compound & system & theory & remark & result \\
\hline
interstitial C at the coincidence interface of Si-terminated CoSi2(111) with two sheets of graphene & one solute atom per 1.10 nm², matched at 3:7 surface cells, rotated by 10.9°, graphene strained by 0.1% and 0.1% & RPBE+D4 & not checked against measurements; an idealized interface, with no sites tried inside the graphene; it's nearly two separate defects in one place & segregation energy from its most stable form, which pushes one Co off its site into an interstice, in bulk CoSi2 (negative if bound) (most stable site) -0.91 eV \\
B interstitial at the Σ11 (113)/[1$\bar{1}$0] symmetric tilt GB in CoSi$_{2}$ (fluorite structure) & most stable interstitial site that displaces no host atom, one solute atom per 0.94 nm² & r²SCAN & not checked against measurements; it's nearly two separate defects in one place & segregation energy from its most stable form, which pushes one Co off its site into an interstice, in bulk CoSi2 (negative if bound) 0.05 eV \\
interstitial F at the Si-terminated CoSi$_{2}$(111)/N-terminated WC-type TaN(0001) coincidence interface & 0.86 nm² of interface per solute atom, surface cell ratio 7:12, relative rotation 10.9°, residual TaN strain -2.2% / -2.2% & r²SCAN & not checked against measurements; an idealized interface, with no sites tried inside the TaN; a lower structure may exist; the clean interface may be only metastable & segregation energy from its most stable form, which pushes one Co off its site into an interstice, in bulk CoSi2 (negative if bound) (most stable site) -1.81 eV \\